DFT results

monoclinic hafnia in P2₁/c, No. 14, Ni_Hf, charge +1, spin 1/2, about C1 symmetry, nucleus: O with 1 Ni at 1.87 Å and 3 Hf at 2.18 to 2.31 Å, 3.82 Å from the atom with the most spin by PBEsol on HSE06 geometries (remark: a lower, rearranged state exists; the ground state is unsure) → a_iso(¹⁷O) 3.84 MHz, ¹⁷O dipolar hyperfine coupling T (A∥ = a_iso + 2T) 2.74 MHz, quadrupolar coupling constant χ of oxygen-17 -6.43 MHz, spin density integrated over the atom's Voronoi cell -0.007 electrons